Calculated properties

formula & space group & case & method & remark & result & measured \\
\hline
Sn$_{3}$Ge$_{4}$C$_{3}$ & Cm, monoclinic & - & DFT-PBEsol & - & near-Fermi-level density of states (DOS, window half-width ≈ 0.4 eV) 0.194 states/eV per atom & - \\
Si2CGe & P3m1 & neutral C-on-Si antisite (3-fold site), 36-atom cell & DFT-PBEsol & - & near-Fermi-level density of states (DOS, window half-width ≈ 0.4 eV) 0.268 states/eV per atom & - \\
bcc Fe & - & - & DFT (LDA) & doubtful: the cell isn't fully relaxed & near-Fermi-level density of states (DOS, window half-width ≈ 0.4 eV) 0.984 states/eV per atom; degree of spin polarisation around E$_{F}$ 33.94 %; polycrystalline shear modulus in the Voigt-Reuss-Hill approximation 135.0 GPa; VRH Young's modulus 350.1 GPa; c$_{11}$ 397.1 GPa; c$_{12}$ 232.2 GPa & shear modulus = 81.6 GPa (293 K), Young's modulus = 210 GPa (99% Fe), C11 = 237 GPa (α, bcc, single crystal, 298 K), C12 = 135 GPa (bcc) \\
PdIr3Si4 & Pm & - & DFT (r2SCAN) & - & near-Fermi-level density of states (DOS, window half-width ≈ 0.4 eV) 0.211 states/eV per atom & - \\
Li$_{4}$RhH$_{4}$ & I4/m, tetragonal & fluorine at the hydrogen position (FH), substitution level 1/16 & DFT-PBE & - & near-Fermi-level density of states (DOS, window half-width ≈ 0.4 eV) 0.137 states/eV per atom & - \\
YPtCu$_{4}$ & F$\bar{4}$3m, cubic & neutral vacant yttrium site (VY), 24-atom host supercell & PBE+rVV10L & - & near-Fermi-level density of states (DOS, window half-width ≈ 0.4 eV) 0.417 states/eV per atom & - \\
HfC & I4/mmm, tetragonal & neutral vacant hafnium site (VHf), 32-atom simulation cell, +0.5% equibiaxial strain parallel to (001) & DFT-PBEsol & - & near-Fermi-level density of states (DOS, window half-width ≈ 0.4 eV) 0.249 states/eV per atom & - \\
IrPdSi2 & Pmn21 & Zn substituting for Pd, 12.5% Zn & DFT-PBEsol & - & near-Fermi-level density of states (DOS, window half-width ≈ 0.4 eV) 0.240 states/eV per atom & - \\
ZrTiGe$_{2}$Si$_{2}$ & F222, orthorhombic & - & revTPSS & - & near-Fermi-level density of states (DOS, window half-width ≈ 0.4 eV) 0.353 states/eV per atom & - \\
Sn4C3Ge & R3m & neutral Sn-on-Ge antisite, 32-atom cell & DFT-PBE & - & near-Fermi-level density of states (DOS, window half-width ≈ 0.4 eV) 0.223 states/eV per atom & - \\
IrTe$_{2}$ & P$\bar{3}$m1, trigonal & silicon at the iridium position (SiIr), substitution level 1/9 & DFT (LDA) & - & near-Fermi-level density of states (DOS, window half-width ≈ 0.4 eV) 0.475 states/eV per atom & - \\
BaPb & P21/m & - & DFT-PBE & - & near-Fermi-level density of states (DOS, window half-width ≈ 0.4 eV) 0.508 states/eV per atom & - \\